{"formula": "SiGe (F-43m) with Sb replacing 0.926% of the Ge atoms (2.2×10²⁰ cm⁻³)", "case": "ordered alloy, periodic array of neutral dopants, at the undoped r2SCAN lattice, no spin-orbit coupling", "xc": "LAK on r²SCAN geometries", "remark": "not checked against measurements", "band velocity relative to the undoped band's (corrected for the array's band folding, at the Fermi surface)": 0.93, "spectral weight kept by the unfolded band (at the Fermi surface) [%]": 95, "share of the band on Sb (at the Fermi surface) [%]": 2.7, "share of the band on the replaced atom before doping (at the Fermi surface) [%]": 0.5}
{"formula": "reaction IrH(PF3)2* → IrH(PF3)* + PF3* on Si-terminated IrSi(011) (axes b < a < c)", "xc": "r²SCAN+rVV10//rev-vdW-DF2", "remark": "this method puts whole depositions too far uphill", "reaction energy (each species adsorbed separately) [eV]": 0.22}